Calculated properties

cubic perovskite calcium tin oxide
functional: PBEsol
remark: without LO-TO splitting
maximum zone-center phonon frequency (no LO-TO splitting): 741 1/cm

Sn3Rh4Nb4Sb in P-43m, #215
functional: LDA
mean density of states in a window of roughly ±0.4 eV centred on EF: 0.843 states/eV per atom

Hf3Zr3AuSn in R3
functional: PBEsol
mean density of states in a window of roughly ±0.4 eV centred on EF: 0.808 states/eV per atom
G_Hill: 68.34 GPa
Hill-averaged Young's modulus: 173.3 GPa
ω_max(Γ) of the simulation cell: 245.9 1/cm
E_mix (ref. Zr6AuSn and Hf6AuSn, both Pm-3): 3.052 meV atom⁻¹
ν_VRH: 0.268

Sn2Ge3Se2Te3 in R3m
functional: PET-OMat-S (machine-learned potential)
elastic tensor component C44: 17.98 GPa
ν_VRH: 0.270
longitudinal acoustic velocity (polycrystalline average): 2.999 km s⁻¹
transverse elastic wave velocity in the polycrystal: 1.683 km s⁻¹
Debye temperature (elastic): 182.8 K

Hf2N2Se in P63/mmc
functional: LMBJ
direction-averaged hole mass mh (harmonic mean): 0.470 m_e

ilmenite CdSnO3 in R-3, +2.4% biaxial strain in the (10-10) plane, other dimensions held
functional: r2SCAN
E(ε) − E(0): 14.41 meV atom⁻¹
mean biaxial stress (tension positive): 7.002 GPa

SnAl2ZnP4 in I-42m, #121
functional: PBEsol
bulk elastic modulus: 80 GPa

TlNaS5 in Cm, #8
functional: PBEsol
V/N: 23.6 A^3/atom

Ni4RhTa in F-43m, #216, (001) in-plane biaxial strain of +1.5%, no out-of-plane cell relaxation
functional: r2SCAN
lowest Γ-point phonon frequency excluding acoustic modes (imaginary reported as negative): 110.6 1/cm

3R-niobium diselenide, uniaxial [11-20] strain of -1%
functional: rVV10
remark: without LO-TO splitting
maximum zone-center phonon frequency (no LO-TO splitting): 267 1/cm

NiCo3Mo2 in P-6m2, #187
functional: PBEsol
remark: doubtful
mean density of states in a window of roughly ±0.2 eV centred on EF: 1.123 states/eV per atom
electron spin polarization in an energy window around EF: -20.54 %
maximum local spin moment: 0.972 μB

KCsH2S2 in Pm, #6, biaxial ε∥ = +2%, (100) plane
functional: PBEsol
E(ε) − E(0): 0.988 meV atom⁻¹
mean biaxial stress (tension positive): 0.303 GPa

CuVTiTa in Ama2, #40
functional: SevenNet-0 (machine-learned potential)
transverse elastic wave velocity in the polycrystal: 2.108 km s⁻¹
Debye temperature (elastic): 285.8 K

Al3WTi2 in P2/m, #10
functional: r2SCAN+D3(BJ)
computed bandgap energy: 0.00 eV

Mn3Al2Zr in P4/mmm, #123
functional: PBEsol
remark: doubtful: it relaxed to a cell whose proportions differ from the given one's by over 8%
elastic tensor component C13: 102.2 GPa
elastic tensor component C33: 265.9 GPa
elastic tensor component C44: 71.33 GPa
maximum local spin moment: 1.949 μB
ν_VRH: 0.326

MgIn2S4 (magnesium indium sulfide) in P-42m, #111
functional: GW (G0W0 from PBE)
computed bandgap energy: 2.94 eV

Ga2CuRh4Y in P4/mmm, #123
functional: r2SCAN+SOC
formation energy from the elements: -0.63 eV atom⁻¹

BBr3 in P63/m, at 2 GPa
functional: vdW-DF-cx
computed smallest valence-to-conduction band gap at the same k-point: 3.291 eV

W4TaHf in Cmmm, #65
functional: TM
mean density of states in a window of roughly ±0.2 eV centred on EF: 0.646 states/eV per atom

WMo3O12 in Cm, #8
functional: PBEsol
computed bandgap energy: 1.10 eV

Zn2HgO3 in R-3m
functional: PBEsol
elastic tensor component C44: 3.44 GPa
ν_VRH: 0.424

NaCdClBr2 in P21/m
functional: r2SCAN
formation energy from the elements: -1.52 eV atom⁻¹

BaSrCo2Ga2Sn4 in Amm2
functional: rVV10
remark: doubtful: it includes the strain energy of another functional's geometry
formation energy from the elements: -0.33 eV atom⁻¹

Bi2SnZn in I-42d, #122, uniaxial [001] strain of -0.75%
functional: HISS
E(ε) − E(0): 0.267 meV atom⁻¹
uniaxial stress (tension positive): -0.325 GPa